Simulation summary

RPBE predicts that RuCoNiSi6 (Imm2) has a density of states within about 0.2 eV of the Fermi level of 0.411 states/eV per atom.
PBE predicts that Bi2 S1 Se2 Sn1 (Imm2) (+1% uniaxial strain parallel to [010]) has a density of states within about 0.2 eV of the Fermi level of 0.460 states/eV per atom, an energy relative to the unstrained cell of 0.517 meV/atom and a uniaxial stress, positive in tension of 0.714 GPa.